The (001) surface of RbCuTe3 (space group C2/c) (3.8 Å film) was studied in HSE06, where its computed min. direct gap equals 1.642 eV.
Within r2SCAN, a BaIrIn2(001) slab (space group No. 63) (thickness t = 8.1 Å) is found to have a surface formation energy of 0.81 J/m2.
Within HSEsol, a sheet of WMo3Se4Te4 (space group No. 8) (1-layer slab) is found to have a computed E_g of 1.91 eV.
BaPd2InAl (space group No. 129) was studied in HSE06 (remark: doubtful), where its DOS within ~0.2 eV of E_F equals 0.524 states/eV per atom.
Within HSE06, Sn substituting for Ti (next to 2 C and 4 N) in TiHfCN (space group Pmm2) (1 in 8) is found to have a DOS within ~0.4 eV of E_F of 0.206 states/eV per atom.
A neutral P monovacancy (4-fold site) in Y2Ir4CuP3 (space group No. 115) (vs. pure elements, 40 atoms/cell) was studied in PBEsol, where its defect formation energy equals 3.23 eV.
Within mBEEF, HfZr2TiSi8 (space group No. 38) (remark: doubtful: it includes the strain energy of another functional's geometry) is found to have a formation energy of -0.51 eV per atom.
PdAu2 (space group No. 166) was studied in PBEsol, where its formation energy equals -0.05 eV per atom.